Computed values

ferroelectric LiTaO3 (space group R3c); r2SCAN meta-GGA; F_vib(50 K) 69 meV per atom; F_vib(100 K) 68 meV per atom; F_vib(200 K) 60 meV per atom; F_vib(298 K) 45 meV per atom; F_vib(600 K) -36 meV per atom; F_vib(1000 K) -199 meV per atom
NiPO4 (space group Pnma); r2SCAN+U; F_vib(50 K) 87 meV per atom; F_vib(100 K) 86 meV per atom; F_vib(200 K) 80 meV per atom; F_vib(298 K) 67 meV per atom; F_vib(600 K) -4 meV per atom; F_vib(1000 K) -150 meV per atom
K₆MgO₄ (space group P6₃mc); r2SCAN meta-GGA; F_vib(50 K) 39 meV per atom; F_vib(100 K) 36 meV per atom; F_vib(200 K) 20 meV per atom; F_vib(298 K) -6 meV per atom; F_vib(600 K) -127 meV per atom; F_vib(1000 K) -347 meV per atom
C8H10N2 (space group P21/c); r2SCAN+rVV10; F_vib(50 K) 229 meV per atom; F_vib(100 K) 228 meV per atom; F_vib(200 K) 223 meV per atom; F_vib(298 K) 215 meV per atom; F_vib(600 K) 174 meV per atom; F_vib(1000 K) 85 meV per atom